Computed values

formula & space group & case & functional & remark & result \\
\hline
Cd$_3$Zn$_3$S$_4$Se$_2$ & P$\bar{4}$m2 & neutral Se vacancy, 24-atom cell, from the pure elements & SOGGA11 & doubtful: it includes the strain energy of another functional's geometry & E$_{form}$ 1.7 eV \\
GaAl4As2Sb3 & I-4m2 & (100) surface, 6.3 Å film & HISS & doubtful: it includes the strain energy of another functional's geometry & surface energy γ 0.8 J m⁻² \\
Hf$_{12}$Al$_3$Sn & P4/mmm & neutral Hf vacancy (site 1 of 5), 32-atom cell & r2SCAN-L & - & DOS within ~0.4 eV of E$_F$ 0.862 states/eV per atom \\
K$_4$H$_3$F & Pm$\bar{3}$m & - & RS-DDH & - & calculated widest band gap in the vicinity of the Fermi level 6.181 eV; calculated HOMO-LUMO gap 6.181 eV \\